{"formula": "wurtzite AlN", "sg": "P63mc", "case": "Pt on Al's site, charge +1, spin 1, about C3v symmetry, nucleus: Al with 4 N at 1.87 to 1.91 Å, 2.99 Å from the atom with the most spin, mean of 3 alike", "xc": "hybrid DFT (HSE06)", "remark": "the isotropic part lacks core polarization", "isotropic ²⁷Al HFCC [MHz]": -4.17, "b(²⁷Al) = (A_∥ − A_iso)/2 [MHz]": 0.41}